First-principles data

Calculations on VSeSH (space group Pm) with HSE06+D3(BJ) yield a calculated VBM–CBM gap of 1.45 eV.

With r²SCAN, we obtain for the tetragonal Ag2 Pd1 Y3 (110) surface (space group #123) (5.0 Å film) an average DOS within approximately ±0.2 eV of the Fermi level of 0.899 states/eV per atom.

With r²SCAN, we obtain for cubic Nb5 Ta3 (space group #229) a cell volume per atom of 18.0 Å³/atom.

Calculations on the (100) surface of AuAg2Sn (space group I-4m2) (8.6 Å film) with LDA yield a WF of 4.67 eV.

With r2SCAN+D3(BJ)-ATM, we obtain for Bi replacing Sn (BiSn) in trigonal Ba3 Hf1 O9 Sn2 (space group #164) (25% Bi) a calculated largest energy gap near the Fermi level of 1.450 eV and a calculated E_gap (HOMO-LUMO) of 0.000 eV.

With rVV10, we obtain for the orthorhombic C2 Mo1 U1 (001) surface (space group #62) (5.5 Å film) an average DOS within approximately ±0.2 eV of the Fermi level of 1.252 states/eV per atom.

With r²SCAN, we obtain for a neutral Y-on-La antisite defect (YLa) in orthorhombic Co2 La1 Y1 (space group #38) (28-atom cell) an average DOS within approximately ±0.4 eV of the Fermi level of 1.122 states/eV per atom.

Calculations on laurionite-type SrHOI with HISS yield a calculated VBM–CBM gap of 5.25 eV.

With vdW-DF2, we obtain for a 2D sheet of Pt3 Se4 Te2 (remark: doubtful) an ionization potential of 5.28 eV.

Calculations on the tetragonal Co1 Ni4 Pt4 (100) surface (space group #139) (15.8 Å film) with HSE yield a net spin moment of 0.87 μB/atom.

With HSE12, we obtain for the monoclinic Cu2 Mn1 Zn6 (010) surface (space group #12) (3.8 Å film) (remark: not the ground state; doubtful) a spin polarisation in the vicinity of the Fermi level of -8.92 %.

With AM05, we obtain for the hexagonal La1 Si1 Zn1 (11-20) surface (space group #187) (23.0 Å film) (remark: doubtful: it includes the strain energy of another functional's geometry) a specific surface energy of 1.49 J/m^2.

Calculations on orthorhombic Cu2 Hg1 Se2 Si1 Te2 (space group #42) with r²SCAN yield an a of 8.436 Å, a unit-cell parameter b of 8.490 Å, a c lattice constant of 11.29 Å, a ρ_calc of 6.314 g cm⁻³, an average nearest-neighbor distance ⟨dNN⟩ of 2.460 Å and a closest atom–atom distance of 2.317 Å.

Calculations on a 2D sheet of rhombohedral Cl2 Co1 O8 (space group #148) (2 layers) with mBEEF yield a net spin moment of 0.27 μB/atom.

With GGA-PBEsol, we obtain for the tetragonal Ag2 Be1 Se4 Sn1 (100) surface (space group #82) (14.7 Å film) a specific surface energy of 0.66 J/m^2.

Calculations on tetragonal N1 Nb1 Ru1 (space group #129) with r²SCAN yield an average DOS within approximately ±0.4 eV of the Fermi level of 0.612 states/eV per atom, a G_Hill of 155.8 GPa, a VRH Young's modulus of 398.1 GPa, an elastic stiffness c11 of 521.9 GPa, an elastic stiffness c12 of 260.4 GPa and an elastic stiffness c13 of 175.0 GPa.

Calculations on a 2D sheet of rhombohedral H1 Te2 V1 (space group #160) (3 layers) with LDA yield a hole effective mass mh* harmonically averaged over directions of 0.304 m_e.

With GGA-PBEsol, we obtain for monoclinic O8 Ti3 Zr1 (space group #6) a cell volume per atom of 12.1 Å³/atom.

With r2SCAN+D3(BJ), we obtain for a sheet of V3S2 (space group I4/mmm) (1 layer) a cleavage energy Ecl of 0.78 J/m^2.

Calculations on a neutral Zn vacancy (VZn) (9-fold site) in hexagonal Ni2 Sn2 Zn3 (space group #194) (42-atom cell, from the pure elements) with rMS-RPBEl (remark: doubtful: it includes the strain energy of another functional's geometry) yield a ΔEf of 1.09 eV.

Calculations on a neutral In vacancy (VIn) in cubic H1 In1 O2 (space group #198) (64-atom cell) with HSE yield an average outward breathing displacement of the defect's nearest neighbours of 0.108 Å and a maximum host-atom displacement Δr_max of 1.482 Å.

Calculations on Pb replacing Fe (PbFe) in L10 NiFe (space group #123) (1 in 16) with r²SCAN yield a ΔE_sub of 1.99 eV.

With r²SCAN, we obtain for Ru replacing Rh (RuRh) in cubic Cu1 Rh2 Si1 (space group #225) (1 in 16) an average DOS within approximately ±0.4 eV of the Fermi level of 0.493 states/eV per atom.

Calculations on Sb replacing Ge (SbGe) (site 1 of 2) in orthorhombic Ge2 O8 Ti1 Zr1 (space group #35) (1 in 4) with LDA yield a calculated largest energy gap near the Fermi level of 1.792 eV and a calculated E_gap (HOMO-LUMO) of 0.000 eV.

Calculations on cubic Mg1 Pd1 Zn1 Zr1 (space group #216) with HSE yield an average DOS within approximately ±0.4 eV of the Fermi level of 0.411 states/eV per atom.

Calculations on the trigonal Pd2 Pt3 Zn4 (11-20) surface (space group #164) (6.4 Å film) with r²SCAN yield a calculated VBM–CBM gap of 0.00 eV.

Calculations on a neutral Se vacancy in TlCuMnSe2 (space group I-4m2) (25-atom cell, from the pure elements) with r²SCAN (remark: not the ground state) yield a ΔEf of 3.14 eV.

Calculations on a neutral W vacancy (VW) in a sheet of S3 Se1 Ta1 W1 (36-atom cell) with mBEEF (remark: doubtful) yield a WF of 5.90 eV.

With r²SCAN, we obtain for a neutral Ca vacancy (VCa) in tetragonal Ca1 La1 Ru1 Y2 (space group #123) (30-atom cell) an average DOS within approximately ±0.4 eV of the Fermi level of 0.944 states/eV per atom.

Calculations on Au substituting for Cu in MgCu2In (space group P63/mmc) (1 in 12) with r²SCAN yield an average DOS within approximately ±0.4 eV of the Fermi level of 0.265 states/eV per atom.

With vdW-DF2, we obtain for a neutral Si vacancy (3-fold site) in Y2Au2Si3 (space group P21/m) (28-atom cell, from the pure elements) (remark: doubtful: it includes the strain energy of another functional's geometry) a ΔEf of -0.29 eV.

Calculations on MoW3Te8 (space group Pm) with r2SCAN+D3(BJ) yield a cell volume per atom of 26.0 Å³/atom.